Q: What does DFT (PBEsol) give for Fe8Sn [No. 139]?
A: The mean atomic volume is 11 Å³ per atom.

Q: What does PET-OMat-S (machine-learned potential) give for Hf4Ni4Si5Ge3 [No. 8]?
A: The mean atomic volume is 15 Å³ per atom.

Q: What does Stillinger-Weber (force field) give for Cd3Hg2S4Se [No. 119]?
A: The mean atomic volume is 26 Å³ per atom.

Task: estimate the PET-OMAD-S (machine-learned potential) result for CaSn2S3 [No. 139].
Answer: mean atomic volume 23 Å³ per atom

Q: What does MACE-MPA-0 (machine-learned potential) give for ZrCoGa2 [No. 63]?
A: The mean atomic volume is 15 Å³ per atom.

Q: What does DFT (PBEsol) give for Dy2O2S [P-3m1]?
A: The mean atomic volume is 16 Å³ per atom.

Task: estimate the DFT (r2SCAN) result for SrAuP [No. 119].
Answer: mean atomic volume 23 Å³ per atom

Task: estimate the DFT (PBEsol) result for β-OsP4.
Answer: mean atomic volume 15 Å³ per atom

Task: estimate the PET-MAD-S 1.6 (machine-learned potential) result for AuZn2Ga [P4/mmm].
Answer: mean atomic volume 16 Å³ per atom

Task: estimate the vdW-DF2 result for Ti2VS3 [No. 182].
Answer: mean atomic volume 16 Å³ per atom

Q: What does rev-vdW-DF2 give for SnSiS2Se2 [No. 1]?
A: The mean atomic volume is 22 Å³ per atom.

Task: estimate the PET-OMat-S (machine-learned potential) result for Na6CdGe2 [No. 12].
Answer: mean atomic volume 27 Å³ per atom